DFT results

Compound & Space group & Case & Theory & Remark & Defect formation enthalpy ΔHf [eV] \\
\hline
BaMg4In8 & C2/m & neutral H interstitial, 26-atom cell, from the pure elements & r2SCAN+SOC & doubtful: it includes the strain energy of another functional's geometry & 0.27 \\